CrAl (Fd$\bar{3}$m) ((110) biaxial strain, ε = +3%) was studied in GGA-PBEsol, where its volumetric mass density equals 4.988 g/cm^3, its mean nearest-neighbor separation equals 2.511 Å, its smallest first-neighbour distance of aluminum equals 2.551 Å, its maximum distance from Al to its first-shell neighbors equals 2.602 Å and its (110) out-of-plane strain equals -2.148 %.

Within r²SCAN, Ag$_6$Cu$_2$Zn (Fmmm) is found to have a volumetric mass density of 9.932 g/cm^3, a mean nearest-neighbor separation of 2.690 Å, a cell parameter a of 4.077 Å, a cell length b of 11.34 Å, a lattice constant c of 12.15 Å and an average Ag-site bond length (12 nearest neighbors) of 2.832 Å.

Within r²SCAN, CoCu$_4$In (F$\bar{4}$3m) ((001) biaxial strain, ε = +0.8%) (remark: doubtful: the cells may be in different spin or electronic states, so their differences needn't come from the stated change) is found to have a volumetric mass density of 8.912 g/cm^3, a mean nearest-neighbor separation of 2.536 Å, a smallest first-neighbour distance of indium of 2.823 Å, a maximum distance from In to its first-shell neighbors of 2.959 Å and a (001) out-of-plane strain of -0.524 %.

As measured, Sb2O3 (phase not stated) has a density of 5.7 g/cm³ (powder, relative density of pigment). Within r²SCAN, Sb$_2$O$_3$ (R$\bar{3}$c) is found to have a volumetric mass density of 6.216 g/cm^3, a mean nearest-neighbor separation of 2.086 Å, a cell parameter a of 6.402 Å, a lattice constant c of 13.16 Å and an average O-site bond length (4 nearest neighbors) of 2.338 Å.

C$_4$H$_8$CuN$_2$O$_4$ (P2$_1$/c) (at 4 GPa) was studied in HSE06+D3, where its volumetric mass density equals 2.561 g/cm^3, its mean nearest-neighbor separation equals 1.162 Å, its smallest first-neighbour distance of nitrogen equals 1.017 Å, its maximum distance from N to its first-shell neighbors equals 1.018 Å and its volume change equals -12.62 %.

Ca$_3$CoO (Pm$\bar{3}$m) was studied in r²SCAN, where its volumetric mass density equals 3.001 g/cm^3, its mean nearest-neighbor separation equals 2.578 Å, its cell parameter a equals 4.762 Å and its average Co-site bond length (12 nearest neighbors) equals 3.367 Å.

Within GGA-PBEsol, CuPb$_4$S$_2$Te$_3$ (I4mm) is found to have a volumetric mass density of 7.798 g/cm^3, a mean nearest-neighbor separation of 2.821 Å, a cell parameter a of 4.203 Å, a lattice constant c of 32.29 Å and an average Cu-site bond length (6 nearest neighbors) of 2.844 Å.

Within GGA-PBEsol, CdAlBSnO6 (R3) is found to have a volumetric mass density of 5.348 g/cm^3, a mean nearest-neighbor separation of 1.681 Å, a cell parameter a of 5.066 Å, a lattice constant c of 15.29 Å and an average Cd-site bond length (6 nearest neighbors) of 2.337 Å.